Calculated properties

Compound; Symmetry; Case; Theory; Remark; Magnetization M [μB per atom]
CrVZrN3; P3m1; +0.75% biaxial strain in the (0001) plane; DFT-r2SCAN; -; 0.72
TiCuAgF8 (titanium copper silver fluoride); P3m1; at a pressure of 16 GPa; HSEsol; doubtful; 0.11
SrNiMnGe2; I-4m2; -1.5% biaxial strain in the (110) plane; DFT-r2SCAN; -; 0.65
intermetallic CoNiCu6; Cmmm; -; DFT-PBEsol; -; 0.19
strontium iron tungstate; Fm-3m; spin-polarized, FM; WC; -; 0.39
KNaMnH6 (potassium sodium manganese hydride); P4/nmm; -; rMGGAC; -; 0.33
intermetallic CoRu; P-3m1; cell parameters taken from CoFe; DFT-HSE06; -; 1.74
HMnOI; Pmc21; -3% biaxial strain in the (010) plane; r²SCAN+rVV10; -; 0.00
HfPtVS6 (hafnium platinum vanadium sulfide); P312; cell parameters taken from HfZrVS6; vdW-DF-C09; -; 0.11
intermetallic MnFe5Co2; I4/mmm; -; LAK; -; 2.48
HfPdMn; I4mm; -; DFT-r2SCAN; not the ground state; 1.18
tetragonal bilayer strontium ruthenate; -; ε_biax = +2% in the (110) plane; DFT-PBEsol; -; 0.18
intermetallic VFeCoGa; F-43m; uniaxial [001] strain of -1.6%; WC; -; 0.24
CoIr2Si4 (cobalt iridium silicide); C2/m; cell parameters taken from CoIr2Ge4; DFT-PBEsol; -; 0.05
Zr2PdMn3Al2; P3m1; -; HSEsol; -; 1.31
La3MnAlS7 (lanthanum manganese aluminum sulfide); P63; ferromagnetic (0001) planes stacked antiferromagnetically; vdW-DF; -; 0.00